{"compound": "Na6Si2O7", "space_group": "P1, No. 1", "method": "r2SCAN meta-GGA", "volume [Å³/atom]": 13}